Q: What does PBE+D2 give for a sheet of GeSb2SeTe3 (+2% biaxial strain in its plane)?
A: The computed band gap is 0.5 eV.

Q: What does SevenNet-0 (machine-learned potential) give for NiSe (Fm-3m) (at 3 gigapascals)?
A: The polycrystalline longitudinal elastic wave velocity vl is 4.457 km s⁻¹, the isotropic aggregate VS is 1.951 km s⁻¹ and the Debye characteristic temperature from elastic data is 265.6 K.

Q: What does DFT-PBEsol give for Ag2SnBr4Cl2 (I4/mmm)?
A: The formation energy is -0.4 eV atom⁻¹.

Task: estimate the DFT-PBE result for InGa2N3 (R3) (+2.4% isotropic strain within the (0001) plane).
Answer: out-of-plane strain normal to (0001) -1.319 %

Task: estimate the rev-vdW-DF2 result for W2MoZrS8 (P-6m2).
Answer: volume 19 Å^3/atom

Q: What does PW91 give for LaScBr4Cl2 (Pm) (+0.75% uniaxial strain along [001])?
A: The computed minimum direct band gap is 2.413 eV.

Task: estimate the PET-OMAD-S (machine-learned potential) result for Ca3Pb3Nb4S16 (C2/m) (remark: without LO-TO splitting).
Answer: highest-frequency Γ mode without LO–TO splitting 476 1/cm

Task: estimate the SevenNet-l3i5 (machine-learned potential) result for Ni3Fe (I4/mmm).
Answer: formation energy -0.1 eV atom⁻¹

Task: estimate the DFT-PBE result for YScSi2O7 (C2) (under biaxial strain of +2% in the (001) plane, other dimensions fixed).
Answer: computed band gap 4.4 eV

Q: What does DFT (r2SCAN) give for Y2ScInN4 (C2/m)?
A: The average electronic part of the relative permittivity is 8.180.

Q: What does HSE06@PBE give for Zn6S5Se (P3m1) (under biaxial strain of +1.5% in the (0001) plane, other dimensions fixed)?
A: The computed minimum direct band gap is 2.649 eV.

Q: What does PBE+D2 give for Mg2CdZnO4 (P4mm)?
A: The formation energy is -1.9 eV atom⁻¹.

Q: What does DFT-PBE give for tetragonal scheelite KO4I?
A: The lowest Γ-point phonon frequency excluding acoustic modes (imaginary reported as negative) is 60.53 1/cm, the average electronic part of the relative permittivity is 2.664, the directionally averaged long-wavelength refractive index is 1.632 and the extraordinary minus ordinary refractive index is 0.035.
Experimentally, it has a refractive index of 1.6205 (tetragonal, at 589 nm).

Task: estimate the DFT (r2SCAN) result for In4Te5S (Cm).
Answer: formation energy -0.5 eV atom⁻¹

Q: What does PET-OMAD-S (machine-learned potential) give for an atomically thin sheet of MgAl2H8 (+1.5% in-plane biaxial strain)?
A: The strain energy is 1.171 meV/atom and the average in-plane stress (tensile positive) is 0.500 N/m.

Q: What does DFT-PBEsol give for CoZn (P-6m2) (+1.5% biaxial strain in the (0001) plane)?
A: The out-of-plane strain normal to (0001) is -0.969 %.

Q: What does DFT-PBEsol give for Ge5Si2C3 (Cm) (at 12 gigapascals)?
A: The computed band gap is 0.0 eV.

Q: What does PET-OMat-S (machine-learned potential) give for LiMgPdAu (F-43m)?
A: The formation energy is -0.5 eV atom⁻¹.

Task: estimate the RPBE result for PdNiBi2 (P-3m1).
Answer: DOS within ~0.2 eV of EF 0.606 states/eV per atom and Fermi velocity averaged over the Fermi surface 6.408 10⁵ m/s

Task: estimate the DFT-PBE result for zinc-blende ZnS (F-43m) (+3% biaxial strain in the (001) plane, other dimensions held) (remark: doubtful).
Answer: strain energy 12.94 meV/atom

Task: estimate the SevenNet-l3i5 (machine-learned potential) result for SrAg2ZrTe4 (Cmm2).
Answer: bulk modulus B0 19 GPa

Q: What does DFT-PBE give for Si2GeSn (Pmm2) (+3% biaxial strain in the (001) plane, other dimensions held)?
A: The strain energy is 19.00 meV/atom and the average in-plane stress (σxx + σyy)/2 (tensile > 0) is 3.791 GPa.

Task: estimate the DFT-PBE result for Ba2FeNbO6 (P4/mmm).
Answer: net magnetic moment μ 0.4 μB per atom

Q: What does DFT-PBE give for Cs2LiBiCl6 (P4/mmm)?
A: The computed band gap is 1.4 eV.

Q: What does DFT-PBEsol give for Ce2YScO6 (P3m1)?
A: The computed band gap is 0.0 eV.

Task: estimate the HSE06@PBE result for PbBr4 (P-43m).
Answer: computed band gap 1.5 eV

Task: estimate the PBE+D3(BJ) result for Ti2Mo2S3Se5 (P3m1).
Answer: volume 19 Å^3/atom

Q: What does DFT-PBEsol give for Ni6SiSe2 (I4mm)?
A: The volume is 13 Å^3/atom.

Q: What does DFT (LDA) give for a sheet of ZrS2 (+1.5% uniaxial strain along a shortest lattice vector, other dimensions held)?
A: The lowest Γ-point phonon frequency excluding acoustic modes (imaginary reported as negative) is 158.6 1/cm.

Task: estimate the DFT-PBE result for a sheet of TaReS4.
Answer: average nearest-neighbour interatomic distance 2.411 Å, distance between the outermost atomic planes 3.187 Å, length of lattice vector a 3.213 Å, b-axis lattice constant 5.562 Å and mean distance between the tantalum site and the 6 closest atoms 2.457 Å

Task: estimate the hybrid DFT (HSE06) result for a sheet of MnPTe3.
Answer: largest atomic spin magnetic moment 4.368 Bohr magnetons

Task: estimate the SevenNet-0 (machine-learned potential) result for Pb2HfTiO6 (P4mm).
Answer: volume 14 Å^3/atom